an independent-particle absorption spectrum (r²SCAN, shifted to G0W0's gap) predicts that DyZrNS2 [C2/m, #12] (gap: G0W0, wavelength: 589, thickness: 500) (remark: 4f levels left out) has a calculated absorption onset relative to the band gap of 0.66 eV, a n at 589 nm of 2.72 and a refractive-index anisotropy at 589 nm of 0.080. an independent-particle absorption spectrum (r²SCAN, shifted to HSE06's gap) gives orthorhombic Ga$_{4}$Se$_{3}$ [Pnnm, orthorhombic] a calculated absorption onset relative to the band gap of 0.04 eV, a refractive-index anisotropy at 589 nm of 0.338 and a n at 589 nm of 4.17. an independent-particle absorption spectrum (r²SCAN, shifted to HSE06's gap) predicts that tetragonal gallium monoxide [P4$_{2}$/m, tetragonal] has a calculated absorption onset relative to the band gap of 0.36 eV, a refractive-index anisotropy at 589 nm of 0.015 and a n at 589 nm of 1.95. an independent-particle absorption spectrum (r²SCAN+rVV10, shifted to HSE06's gap) gives orthorhombic RbKAuSb [Pmmn, orthorhombic] a calculated absorption onset relative to the band gap of 0.37 eV, a refractive-index anisotropy at 589 nm of 1.222 and a n at 589 nm of 3.53. r²SCAN+U predicts that orthorhombic DyCuO$_{3}$ [Pnma, orthorhombic] (remark: 4f levels left out) has a calculated absorption onset relative to the band gap of 0.14 eV, a refractive-index anisotropy at 589 nm of 0.256 and a n at 589 nm of 2.20. an independent-particle absorption spectrum (r²SCAN, shifted to HSE06's gap) gives monoclinic Sb$_{4}$B$_{2}$O$_{9}$ [P2$_{1}$, monoclinic] (gap: HSE06, wavelength: 589, thickness: 500) a calculated absorption onset relative to the band gap of 0.23 eV, a n at 589 nm of 1.71 and a refractive-index anisotropy at 589 nm of 0.178. an independent-particle absorption spectrum (r²SCAN, shifted to HSE06's gap) predicts that LaMg2NbN4 [I-42m] has a calculated absorption onset relative to the band gap of 0.22 eV, a refractive-index anisotropy at 589 nm of 0.062 and a n at 589 nm of 2.61. an independent-particle absorption spectrum (r²SCAN+rVV10, shifted to HSE06's gap) predicts that hexagonal Cs$_{3}$Nb$_{3}$MoTe$_{8}$ [P6$_{3}$/mmc, hexagonal] has a calculated absorption onset relative to the band gap of 0.42 eV, a refractive-index anisotropy at 589 nm of 1.199 and a n at 589 nm of 4.26. an independent-particle absorption spectrum (r²SCAN, shifted to G0W0's gap) predicts that CaDy14ZrSe6S18 [C2] (gap: G0W0, wavelength: 589, thickness: 500) (remark: 4f levels left out) has a calculated absorption onset relative to the band gap of 0.96 eV, a n at 589 nm of 2.49 and a refractive-index anisotropy at 589 nm of 0.125. an independent-particle absorption spectrum (r²SCAN, shifted to HSE06's gap) predicts that monoclinic LiMgAuAl$_{2}$O$_{5}$ [P2$_{1}$/m, monoclinic] has a calculated absorption onset relative to the band gap of 0.62 eV, a refractive-index anisotropy at 589 nm of 0.406 and a n at 589 nm of 2.31. an independent-particle absorption spectrum (r²SCAN, shifted to HSE06's gap) gives orthorhombic LaBiO$_{4}$ [Cmc2$_{1}$, orthorhombic] a calculated absorption onset relative to the band gap of 0.10 eV. an independent-particle absorption spectrum (r²SCAN, shifted to HSE06's gap) gives Fe2CoAs2P4 [P21/c] (gap: HSE06, wavelength: 248, thickness: 500) a calculated absorption onset relative to the band gap of 0.43 eV, a n at 248 nm of 3.11 and a refractive-index anisotropy at 248 nm of 0.474. an independent-particle absorption spectrum (r²SCAN, shifted to HSE06's gap) predicts that Be2GeSiN4 [I-4] has a calculated absorption onset relative to the band gap of 1.12 eV, a refractive-index anisotropy at 589 nm of 0.000 and a n at 589 nm of 2.14.